First-principles data

* Mg3Zn5O8 [P3m1], Ga substituting for Zn (site 5 of 5), 1 in 15: GGA-PBE theoretical widest gap in the density of states around E$_{F}$ 1.128 eV, theoretical ε(lowest unoccupied) − ε(highest occupied) 0.000 eV